Simulation summary

With r2SCAN, we obtain for LaCaNS (R3m) (T = 600 K) a phonon frequency below which 50% of the heat is carried for a grain size of 100 nm of 81 1/cm and a phonon frequency below which 90% of the heat is carried for a grain size of 100 nm of 209 1/cm. With r2SCAN, we obtain for Ca2MgMnSe4 (P2/m) (at 600 K) a phonon frequency below which 50% of the heat is carried for a grain size of 100 nm of 74 1/cm and a phonon frequency below which 90% of the heat is carried for a grain size of 100 nm of 157 1/cm. With r2SCAN, we obtain for Mg<sub>2</sub>SrP<sub>2</sub> (P-3m1) (T = 300 K) a phonon frequency below which 50% of the heat is carried for a grain size of 100 nm of 94 1/cm and a phonon frequency below which 90% of the heat is carried for a grain size of 100 nm of 209 1/cm. With r2SCAN, we obtain for double perovskite IrNd<sub>2</sub>NaO<sub>6</sub> (T = 300 K) a phonon frequency below which 50% of the heat is carried for a grain size of 100 nm of 59 1/cm and a phonon frequency below which 90% of the heat is carried for a grain size of 100 nm of 233 1/cm. With r2SCAN+U, we obtain for ZnCoF6 (R-3) (at 600 K) a phonon frequency below which 50% of the heat is carried for a grain size of 100 nm of 68 1/cm and a phonon frequency below which 90% of the heat is carried for a grain size of 100 nm of 167 1/cm. Calculations on Heusler SnTiRu<sub>2</sub> (Fm-3m) (T = 300 K) with r2SCAN yield a phonon frequency below which 50% of the heat is carried for a grain size of 100 nm of 134 1/cm and a phonon frequency below which 90% of the heat is carried for a grain size of 100 nm of 224 1/cm. Calculations on Zn3CoFe8O16 (P-4m2) (at 600 K) with r2SCAN+U yield a phonon frequency below which 50% of the heat is carried for a grain size of 100 nm of 82 1/cm and a phonon frequency below which 90% of the heat is carried for a grain size of 100 nm of 229 1/cm. With r2SCAN+rVV10, we obtain for CuOsCl6 (C2/m) (at 300 K) a phonon frequency below which 50% of the heat is carried for a grain size of 100 nm of 49 1/cm and a phonon frequency below which 90% of the heat is carried for a grain size of 100 nm of 143 1/cm. Calculations on Bi<sub>2</sub>WO<sub>10</sub>Te<sub>2</sub> (C2/c) (T = 300 K) with r2SCAN+rVV10 yield a phonon frequency below which 50% of the heat is carried for a grain size of 100 nm of 44 1/cm and a phonon frequency below which 90% of the heat is carried for a grain size of 100 nm of 294 1/cm. Calculations on SnCa<sub>2</sub>I<sub>6</sub> (P-31m) (T = 300 K) with r2SCAN+rVV10 yield a phonon frequency below which 50% of the heat is carried for a grain size of 100 nm of 31 1/cm and a phonon frequency below which 90% of the heat is carried for a grain size of 100 nm of 61 1/cm. Calculations on HfMgO<sub>3</sub> (R3c) (T = 300 K) with r2SCAN yield a phonon frequency below which 50% of the heat is carried for a grain size of 100 nm of 87 1/cm and a phonon frequency below which 90% of the heat is carried for a grain size of 100 nm of 161 1/cm. Calculations on Al<sub>2</sub>Ga<sub>2</sub>Bi<sub>2</sub>O<sub>9</sub> (Pbam) (T = 600 K) with r2SCAN yield a phonon frequency below which 50% of the heat is carried for a grain size of 100 nm of 60 1/cm and a phonon frequency below which 90% of the heat is carried for a grain size of 100 nm of 284 1/cm. Calculations on SmNaGeO<sub>4</sub> (Pnma) (T = 600 K) with r2SCAN yield a phonon frequency below which 50% of the heat is carried for a grain size of 100 nm of 61 1/cm and a phonon frequency below which 90% of the heat is carried for a grain size of 100 nm of 241 1/cm. Calculations on Hg<sub>2</sub>GeSiAs<sub>4</sub> (I-4) (T = 600 K) with r2SCAN+rVV10 yield a phonon frequency below which 50% of the heat is carried for a grain size of 100 nm of 44 1/cm and a phonon frequency below which 90% of the heat is carried for a grain size of 100 nm of 113 1/cm. With r2SCAN, we obtain for Sr2ErRuO6 (P21/c) (at 600 K) a phonon frequency below which 50% of the heat is carried for a grain size of 100 nm of 68 1/cm and a phonon frequency below which 90% of the heat is carried for a grain size of 100 nm of 211 1/cm. With r2SCAN, we obtain for Ti<sub>2</sub>BaO<sub>5</sub> (C2) (T = 300 K) a phonon frequency below which 50% of the heat is carried for a grain size of 100 nm of 61 1/cm and a phonon frequency below which 90% of the heat is carried for a grain size of 100 nm of 361 1/cm. With r2SCAN+U+rVV10, we obtain for MnCoO<sub>4</sub> (Pmc2<sub>1</sub>) (T = 600 K) a phonon frequency below which 50% of the heat is carried for a grain size of 100 nm of 182 1/cm and a phonon frequency below which 90% of the heat is carried for a grain size of 100 nm of 337 1/cm. Calculations on Cu2HgSnTeSe3 (Cm) (at 300 K) with r2SCAN+rVV10 yield a phonon frequency below which 50% of the heat is carried for a grain size of 100 nm of 39 1/cm and a phonon frequency below which 90% of the heat is carried for a grain size of 100 nm of 91 1/cm. Calculations on VFeO<sub>4</sub>-II (T = 600 K) with r2SCAN+U yield a phonon frequency below which 50% of the heat is carried for a grain size of 100 nm of 101 1/cm and a phonon frequency below which 90% of the heat is carried for a grain size of 100 nm of 336 1/cm. Calculations on InScLa<sub>2</sub>O<sub>6</sub> (P2<sub>1</sub>/c) (T = 300 K) with r2SCAN yield a phonon frequency below which 50% of the heat is carried for a grain size of 100 nm of 67 1/cm and a phonon frequency below which 90% of the heat is carried for a grain size of 100 nm of 185 1/cm. With r2SCAN+rVV10, we obtain for MnZn<sub>4</sub>Te<sub>5</sub> (I-4) (T = 300 K) a phonon frequency below which 50% of the heat is carried for a grain size of 100 nm of 44 1/cm and a phonon frequency below which 90% of the heat is carried for a grain size of 100 nm of 93 1/cm. With r2SCAN, we obtain for RhTaGe (F-43m) (T = 300 K) a phonon frequency below which 50% of the heat is carried for a grain size of 100 nm of 100 1/cm and a phonon frequency below which 90% of the heat is carried for a grain size of 100 nm of 177 1/cm. Calculations on HfIn<sub>3</sub>Y<sub>3</sub>Se<sub>8</sub> (R-3m) (T = 300 K) with r2SCAN+rVV10 yield a phonon frequency below which 50% of the heat is carried for a grain size of 100 nm of 48 1/cm and a phonon frequency below which 90% of the heat is carried for a grain size of 100 nm of 173 1/cm. With r2SCAN, we obtain for Ca2TaWN5 (Cmc21) (at 600 K) a phonon frequency below which 50% of the heat is carried for a grain size of 100 nm of 87 1/cm and a phonon frequency below which 90% of the heat is carried for a grain size of 100 nm of 296 1/cm.